Relaxed structures from a DFT study of Mg on C's site next to O on C's site in C (Fd-3m)

They can include metastable forms, forms that only their symmetry keeps from distorting, and reference structures, such as a clean host or a free molecule. Many lattices were held, and may come from another functional. Learned potentials proposed many of the starting structures, and made any amorphous part.

A supercell with the defect (214 C, 1 Mg and 1 O atoms, net moment 2 μB), relaxed in HSE06:
216
Lattice="0 0 10.6793 0 -10.6793 0 10.6793 0 0" pbc="T T T"
C 4.004 -10.233 0.447
C 2.25 -8.422 0.446
C 0.444 -6.671 0.445
C 4.01 -6.666 0.448
C 2.23 -4.901 0.447
C 5.777 -4.895 0.447
C 9.34 -4.905 0.448
C 4.004 -3.114 0.445
C 7.545 -3.142 0.446
C 2.22 -1.333 0.438
C 5.783 -1.334 0.445
C 7.525 -10.207 0.479
C 5.773 -8.45 0.453
C 9.309 -8.408 0.482
C 7.553 -6.663 0.453
C 0.452 -3.151 0.451
C 9.322 -1.491 0.474
C 0.592 -10.042 0.595
C 3.122 -9.337 1.338
C 4.892 -7.561 1.34
C 1.339 -7.549 1.34
C 3.118 -5.783 1.338
C 6.667 -5.78 1.34
C 10.233 -5.784 1.341
C 1.341 -4.019 1.34
C 4.892 -4.002 1.336
C 8.448 -4.02 1.341
C 3.111 -2.223 1.334
C 6.672 -2.229 1.332
C 1.342 -0.423 1.343
C 4.891 -0.444 1.339
C 8.471 -0.443 1.316
C 6.64 -9.349 1.373
C 10.234 -9.3 1.361
C 8.449 -7.528 1.37
C 10.231 -2.285 1.37
C 2.243 -10.231 2.243
C 5.767 -10.232 2.245
C 9.355 -10.232 2.22
C 4.007 -8.45 2.231
C 7.556 -8.448 2.239
C 2.229 -6.667 2.229
C 5.783 -6.673 2.229
C 9.34 -6.654 2.247
C 0.447 -4.9 2.23
C 4.005 -4.892 2.227
C 7.558 -4.897 2.231
C 2.225 -3.115 2.224
C 5.783 -3.114 2.226
C 9.342 -3.145 2.247
C 0.438 -1.333 2.221
C 4.003 -1.334 2.225
C 7.572 -1.342 2.217
C 0.446 -8.421 2.252
C 1.339 -9.337 3.122
C 4.889 -9.344 3.126
C 8.454 -9.344 3.114
C 3.116 -7.562 3.117
C 6.671 -7.561 3.123
C 10.234 -7.545 3.132
C 1.338 -5.783 3.118
C 4.894 -5.783 3.117
C 8.451 -5.776 3.127
C 3.116 -4.003 3.115
C 6.672 -4.004 3.116
C 10.235 -4.017 3.125
C 1.336 -2.223 3.11
C 4.894 -2.225 3.114
C 8.455 -2.231 3.117
C 3.123 -0.443 3.122
C 6.676 -0.445 3.113
C 10.235 -0.445 3.112
C 0.448 -10.233 4.003
C 4.009 -10.233 4.009
C 7.566 -10.235 4.003
C 2.231 -8.451 4.007
C 5.783 -8.453 4.01
C 9.346 -8.453 4.006
C 0.448 -6.666 4.011
C 4.006 -6.673 4.006
C 7.562 -6.673 4.009
C 2.227 -4.892 4.005
C 5.784 -4.894 4.006
C 9.344 -4.894 4.009
C 0.446 -3.115 4.002
C 4.005 -3.114 4.005
C 7.562 -3.117 4.005
C 2.227 -1.335 4.002
C 5.786 -1.337 4.003
C 9.345 -1.336 4.002
C 3.126 -9.345 4.89
C 6.675 -9.344 4.894
C 10.238 -9.344 4.89
C 1.34 -7.561 4.892
C 4.897 -7.564 4.897
C 8.454 -7.563 4.893
C 3.117 -5.784 4.894
C 6.674 -5.785 4.897
C 10.235 -5.777 4.889
C 1.337 -4.003 4.892
C 4.895 -4.005 4.894
C 8.453 -4.009 4.891
C 3.115 -2.225 4.893
C 6.673 -2.227 4.892
C 10.236 -2.227 4.889
C 1.341 -0.446 4.889
C 4.894 -0.445 4.893
C 8.455 -0.446 4.891
C 2.245 -10.234 5.767
C 5.78 -10.235 5.779
C 9.347 -10.235 5.78
C 0.453 -8.451 5.772
C 4.01 -8.453 5.784
C 7.567 -8.457 5.785
C 2.229 -6.674 5.783
C 5.786 -6.675 5.787
C 9.347 -6.662 5.767
C 0.448 -4.897 5.776
C 4.007 -4.895 5.784
C 7.563 -4.896 5.784
C 2.228 -3.115 5.782
C 5.784 -3.116 5.784
C 9.345 -3.126 5.772
C 0.448 -1.337 5.778
C 4.004 -1.337 5.785
C 7.563 -1.338 5.778
C 1.372 -9.351 6.639
C 10.233 -7.536 6.641
C 4.895 -9.345 6.676
C 8.462 -9.344 6.67
C 3.122 -7.563 6.672
C 6.676 -7.568 6.677
C 1.34 -5.782 6.667
C 4.897 -5.785 6.674
C 8.453 -5.788 6.669
C 3.117 -4.005 6.672
C 6.672 -4.009 6.671
C 10.235 -4.02 6.661
C 1.333 -2.231 6.67
C 4.893 -2.227 6.672
C 8.454 -2.247 6.651
C 3.114 -0.446 6.676
C 6.661 -0.444 6.659
C 10.241 -0.445 6.663
C 0.477 -10.214 7.522
C 9.365 -8.427 7.53
C 0.447 -3.144 7.543
C 9.345 -1.355 7.544
C 4.004 -10.236 7.566
C 7.562 -10.241 7.557
C 2.237 -8.451 7.557
C 5.787 -8.458 7.568
C 0.451 -6.665 7.553
C 4.009 -6.674 7.563
C 7.565 -6.679 7.565
C 2.232 -4.899 7.558
C 5.784 -4.896 7.563
C 9.343 -4.905 7.557
C 4.006 -3.117 7.561
C 7.562 -3.124 7.56
C 2.218 -1.343 7.571
C 5.781 -1.337 7.562
C 10.388 -9.197 8.267
C 8.35 -0.562 8.336
C 1.364 -7.534 8.449
C 10.235 -5.788 8.449
C 1.341 -4.021 8.447
C 8.447 -4.024 8.446
C 10.231 -2.284 8.423
C 3.113 -9.345 8.455
C 6.675 -9.343 8.464
C 4.894 -7.564 8.455
C 8.456 -7.566 8.458
C 3.126 -5.779 8.451
C 6.669 -5.788 8.453
C 4.893 -4.008 8.453
C 3.118 -2.232 8.455
C 6.658 -2.243 8.453
C 1.315 -0.445 8.47
C 4.893 -0.446 8.455
C 5.784 -10.234 9.346
C 4.006 -8.453 9.346
C 0.473 -8.415 9.314
C 2.244 -6.658 9.34
C 5.767 -6.661 9.348
C 9.341 -6.674 9.342
C 0.448 -4.906 9.34
C 4.009 -4.894 9.344
C 7.557 -4.904 9.343
C 9.336 -3.154 9.334
C 2.248 -3.146 9.341
C 5.775 -3.123 9.344
C 0.474 -1.493 9.32
C 4.004 -1.336 9.344
C 7.555 -1.348 9.343
C 2.218 -10.234 9.355
C 7.532 -8.425 9.37
Mg 9.559 -10.208 9.56
C 1.357 -9.304 10.236
C 4.892 -9.343 10.237
C 10.227 -7.555 10.231
C 3.13 -7.547 10.235
C 6.642 -7.535 10.233
C 1.34 -5.786 10.233
C 4.889 -5.777 10.235
C 8.448 -5.787 10.236
C 3.126 -4.017 10.234
C 6.662 -4.018 10.234
C 10.234 -4.028 10.233
C 1.371 -2.286 10.23
C 8.427 -2.282 10.229
C 4.892 -2.225 10.235
C 3.113 -0.445 10.235
C 6.67 -0.44 10.24
O 10.292 -0.915 10.289
C 8.278 -9.194 10.391

A supercell with the defect (214 C, 1 Mg and 1 O atoms), relaxed in HSE06:
216
Lattice="0 0 10.6793 0 -10.6793 0 10.6793 0 0" pbc="T T T"
C 4.004 -10.233 0.447
C 2.251 -8.422 0.447
C 0.445 -6.671 0.445
C 4.01 -6.666 0.448
C 2.231 -4.901 0.447
C 5.777 -4.895 0.447
C 9.34 -4.905 0.448
C 4.004 -3.114 0.445
C 7.545 -3.142 0.446
C 2.22 -1.332 0.437
C 5.783 -1.334 0.445
C 7.526 -10.207 0.479
C 5.773 -8.45 0.453
C 9.31 -8.408 0.483
C 7.553 -6.663 0.453
C 0.452 -3.151 0.451
C 9.322 -1.492 0.474
C 0.591 -10.04 0.595
C 3.122 -9.337 1.338
C 4.892 -7.561 1.34
C 1.339 -7.549 1.34
C 3.119 -5.783 1.338
C 6.667 -5.78 1.34
C 10.233 -5.784 1.341
C 1.341 -4.019 1.34
C 4.892 -4.002 1.336
C 8.448 -4.02 1.341
C 3.111 -2.223 1.334
C 6.672 -2.229 1.332
C 1.342 -0.422 1.342
C 4.891 -0.444 1.339
C 8.472 -0.443 1.316
C 6.641 -9.349 1.373
C 10.234 -9.3 1.36
C 8.449 -7.527 1.37
C 10.231 -2.286 1.371
C 2.243 -10.23 2.242
C 5.767 -10.232 2.244
C 9.355 -10.232 2.22
C 4.007 -8.45 2.231
C 7.556 -8.448 2.239
C 2.229 -6.667 2.229
C 5.783 -6.673 2.229
C 9.34 -6.654 2.248
C 0.447 -4.9 2.23
C 4.005 -4.892 2.227
C 7.558 -4.897 2.231
C 2.225 -3.115 2.223
C 5.783 -3.114 2.226
C 9.342 -3.146 2.247
C 0.438 -1.332 2.22
C 4.003 -1.334 2.225
C 7.572 -1.342 2.217
C 0.447 -8.421 2.253
C 1.339 -9.336 3.122
C 4.889 -9.344 3.126
C 8.454 -9.344 3.114
C 3.117 -7.562 3.117
C 6.671 -7.561 3.123
C 10.234 -7.545 3.132
C 1.338 -5.783 3.119
C 4.894 -5.783 3.117
C 8.451 -5.776 3.127
C 3.116 -4.003 3.115
C 6.672 -4.004 3.116
C 10.235 -4.017 3.125
C 1.335 -2.223 3.11
C 4.894 -2.225 3.114
C 8.455 -2.232 3.117
C 3.123 -0.443 3.122
C 6.676 -0.445 3.113
C 10.235 -0.445 3.112
C 0.448 -10.233 4.003
C 4.009 -10.233 4.009
C 7.566 -10.235 4.003
C 2.231 -8.451 4.007
C 5.783 -8.453 4.01
C 9.346 -8.453 4.006
C 0.448 -6.666 4.011
C 4.007 -6.673 4.007
C 7.562 -6.673 4.01
C 2.227 -4.892 4.005
C 5.784 -4.894 4.006
C 9.344 -4.894 4.01
C 0.447 -3.115 4.002
C 4.005 -3.114 4.005
C 7.562 -3.117 4.005
C 2.227 -1.335 4.002
C 5.786 -1.337 4.003
C 9.345 -1.336 4.002
C 3.126 -9.345 4.89
C 6.675 -9.344 4.894
C 10.238 -9.344 4.89
C 1.34 -7.561 4.892
C 4.897 -7.564 4.897
C 8.454 -7.563 4.893
C 3.117 -5.783 4.894
C 6.674 -5.785 4.897
C 10.235 -5.777 4.89
C 1.337 -4.003 4.892
C 4.895 -4.005 4.894
C 8.453 -4.009 4.891
C 3.115 -2.225 4.893
C 6.672 -2.227 4.892
C 10.236 -2.228 4.889
C 1.341 -0.446 4.889
C 4.894 -0.445 4.893
C 8.455 -0.446 4.89
C 2.244 -10.234 5.767
C 5.779 -10.235 5.779
C 9.347 -10.235 5.78
C 0.453 -8.451 5.772
C 4.01 -8.453 5.785
C 7.567 -8.457 5.785
C 2.229 -6.674 5.783
C 5.786 -6.676 5.787
C 9.347 -6.662 5.767
C 0.448 -4.897 5.776
C 4.007 -4.895 5.784
C 7.563 -4.897 5.784
C 2.228 -3.115 5.782
C 5.784 -3.116 5.784
C 9.345 -3.126 5.772
C 0.448 -1.337 5.778
C 4.004 -1.337 5.785
C 7.563 -1.338 5.777
C 1.372 -9.351 6.639
C 10.233 -7.537 6.641
C 4.895 -9.345 6.676
C 8.462 -9.344 6.669
C 3.123 -7.563 6.672
C 6.677 -7.568 6.677
C 1.34 -5.782 6.667
C 4.897 -5.786 6.674
C 8.453 -5.789 6.67
C 3.117 -4.005 6.672
C 6.672 -4.009 6.672
C 10.235 -4.02 6.661
C 1.333 -2.231 6.67
C 4.893 -2.227 6.672
C 8.454 -2.247 6.651
C 3.114 -0.446 6.676
C 6.66 -0.444 6.658
C 10.241 -0.445 6.663
C 0.477 -10.214 7.522
C 9.365 -8.427 7.53
C 0.447 -3.144 7.543
C 9.344 -1.355 7.543
C 4.004 -10.236 7.566
C 7.561 -10.241 7.557
C 2.237 -8.451 7.557
C 5.787 -8.458 7.568
C 0.451 -6.665 7.554
C 4.009 -6.674 7.563
C 7.565 -6.68 7.566
C 2.232 -4.899 7.558
C 5.784 -4.896 7.563
C 9.343 -4.905 7.557
C 4.006 -3.117 7.561
C 7.562 -3.124 7.56
C 2.218 -1.343 7.571
C 5.781 -1.337 7.562
C 10.389 -9.198 8.268
C 8.35 -0.561 8.335
C 1.364 -7.533 8.449
C 10.235 -5.788 8.449
C 1.342 -4.021 8.447
C 8.447 -4.024 8.446
C 10.231 -2.284 8.423
C 3.113 -9.345 8.455
C 6.675 -9.344 8.464
C 4.894 -7.564 8.455
C 8.457 -7.567 8.458
C 3.126 -5.779 8.451
C 6.669 -5.788 8.454
C 4.893 -4.008 8.453
C 3.119 -2.232 8.455
C 6.658 -2.243 8.453
C 1.315 -0.446 8.471
C 4.893 -0.446 8.455
C 5.784 -10.234 9.346
C 4.006 -8.453 9.346
C 0.474 -8.415 9.315
C 2.244 -6.658 9.341
C 5.767 -6.661 9.348
C 9.341 -6.674 9.342
C 0.448 -4.906 9.34
C 4.01 -4.895 9.344
C 7.557 -4.904 9.343
C 9.336 -3.154 9.334
C 2.248 -3.146 9.341
C 5.776 -3.123 9.344
C 0.474 -1.494 9.32
C 4.004 -1.336 9.344
C 7.555 -1.348 9.342
C 2.218 -10.234 9.355
C 7.533 -8.426 9.371
Mg 9.557 -10.213 9.558
C 1.357 -9.304 10.235
C 4.892 -9.343 10.237
C 10.227 -7.555 10.231
C 3.13 -7.547 10.234
C 6.642 -7.535 10.233
C 1.34 -5.786 10.233
C 4.889 -5.777 10.235
C 8.448 -5.787 10.236
C 3.126 -4.017 10.234
C 6.662 -4.018 10.234
C 10.234 -4.028 10.233
C 1.371 -2.287 10.229
C 8.427 -2.282 10.229
C 4.892 -2.225 10.235
C 3.113 -0.445 10.235
C 6.67 -0.44 10.24
O 10.294 -0.917 10.291
C 8.28 -9.195 10.392
